Task: estimate the HSE06 result for Fe on Si's site in diamond cubic Si (Fd-3m) (charge -1, spin 5/2, about Td symmetry, nucleus: Si with 4 Si at 2.35 to 2.36 Å, 7.7 Å from the atom with the most spin, mean of 12 alike).
Answer: site spin magnetisation (Voronoi-cell integration) 0.007 electrons, integrated s spin density inside the atomic PAW sphere 0.001 electrons and p-projected spin magnetization within the atom's PAW sphere 0.003 electrons